Calculated properties

Q: What does r2SCAN+rVV10 give for polar Pca2₁ Hf0.5Zr0.5O2 containing La on 6.25% of cation sites together with compensating O-site vacancies on 1.56% of O sites (polar-phase (001) in-plane lattice, ε_∥ = +2%, this phase in its lowest-energy epitaxial orientation, single quasirandom Hf15Zr15La2O63 supercell)?
A: The effective coordination number of La is 6.5, the mean bond length at La sites is 2.404 Å, the effective coordination number of Hf is 6.6, the mean bond length at Hf sites is 2.139 Å, the effective coordination number of Zr is 6.4 and the mean bond length at Zr sites is 2.146 Å.